Cd6SeTe5 (R3, rhombohedral); r2SCAN; lowest optical-branch frequency at the BZ center (negative for an imaginary mode) 29.08 cm-1
Cs2RbTlCl4 (I4/mmm), +2% uniaxial strain along [001], other dimensions held; PBEsol; lowest optical-branch frequency at the BZ center (negative for an imaginary mode) -50.59 cm-1
Rb2SCl4I2 (I4/mmm, tetragonal); PBEsol; lowest optical-branch frequency at the BZ center (negative for an imaginary mode) 23.65 cm-1
Li6YLuP4 (C2/m, monoclinic), on the lattice of Li6YLuAs4; PET-OMAD-S (machine-learned potential); lowest optical-branch frequency at the BZ center (negative for an imaginary mode) 79.68 cm-1
Si3Ni2 (I4/mmm, tetragonal); PET-OMat-S (machine-learned potential); lowest optical-branch frequency at the BZ center (negative for an imaginary mode) 125.8 cm-1
NaLi2AcP2 (P-3m1, trigonal), -3% biaxial strain in the (0001) plane; r2SCAN; lowest optical-branch frequency at the BZ center (negative for an imaginary mode) 105.6 cm-1; mean electronic dielectric constant ε∞ 8.640; long-wavelength index of refraction (isotropic average) 2.939
CdN6 (C2, monoclinic); PBEsol; lowest optical-branch frequency at the BZ center (negative for an imaginary mode) 50.67 cm-1; mean electronic dielectric constant ε∞ 3.469; long-wavelength index of refraction (isotropic average) 1.863
InGaAl2N4 (C2/m), at 4 GPa; PBE0; lowest optical-branch frequency at the BZ center (negative for an imaginary mode) 154.9 cm-1
Mg4GeSe5 (I4/m, tetragonal); r2SCAN; lowest optical-branch frequency at the BZ center (negative for an imaginary mode) -51.26 cm-1
KRbNaBiF6 (F-43m, cubic), on the lattice of KRbNaInF6; HSE06; lowest optical-branch frequency at the BZ center (negative for an imaginary mode) -107.4 cm-1
CrIr3 (Pm-3m, cubic), +1.5% biaxial strain in the (110) plane; r2SCAN; lowest optical-branch frequency at the BZ center (negative for an imaginary mode) 117.6 cm-1
epsilon-indium sulfide; r2SCAN; lowest optical-branch frequency at the BZ center (negative for an imaginary mode) 65.10 cm-1; average lattice thermal conductivity at 300 K 3.733 W m-1 K-1; κ_lat ⊥ c at 300 K 3.427 W m-1 K-1; c-axis κ_lat at 300 K 4.343 W m-1 K-1; isotropic average of the lattice thermal conductivity tensor at 300 K in the absence of isotopic disorder 3.737 W m-1 K-1